DFT results

- rhombohedral SbI3(01-12) deposited on orthorhombic YCuS2(101): r²SCAN+rVV10 with HSE06 band edges valence band step from YCuS2 to SbI3 -0.473 eV, conduction band step from YCuS2 to SbI3 -0.935 eV
- C2/c MgGeO3(110) on C2/m In2Ge2O7(010): r²SCAN+rVV10 ideal work of separation 1.14 J m-2, minimum distance across the interface d_min 2.06 angstrom, interface dipole potential -0.422 eV
- Ni(111) in contact with baddeleyite-type HfO2(001): r²SCAN+rVV10 (remark: this method failed a lab check: a work of adhesion's change between two substrates) ideal work of separation 1.63 J m-2, metal–substrate work of adhesion Wa (not exceeding 2σ_metal) 1.63 J m-2, equilibrium wetting angle θeq 110 deg
- Pnma TiSi(001) on I41/a CaWO4(112): r²SCAN+rVV10 with HSE06 band edges (remark: this method failed a lab check: a barrier's change between two metals on one substrate) Ec − EF at the interface 0.944 eV, EF − Ev at the interface 4.64 eV